Simulation summary

Calculations on C54 Si2Ti with r2SCAN yield a density of 4.12 g/cc, a decomposition energy (negative if stable) of 23 meV per atom, an E_coh of 5.20 eV per atom and a DOS at the Fermi level of 0.35 per eV per atom. Experimentally, it has a density of 3.9 g/cm³ (orthorhombic).

With r2SCAN+rVV10, we obtain for the Cr(100) (Im-3m)/In4Se3(010) (Pnnm) interface (remark: this method failed a lab check: work of separation) a work of separation of 1.86 J m-2.

Calculations on the Mo5Si3(110) (I4/mcm)/Ni3Si(111) (Pm-3m) interface, fit 3 with r2SCAN+rVV10 yield a work of separation of 4.06 J m-2, a closest atomic contact across the interface of 2.21 Å and a contact potential difference Φ(film) − Φ(substrate) of -0.677 eV.

With r2SCAN+rVV10, we obtain for the MoP(10-11) (P-6m2)/Cu2CdSiSe4(110) (Pmn21) interface (remark: this method failed a lab check: work of separation) a work of separation of 1.42 J m-2.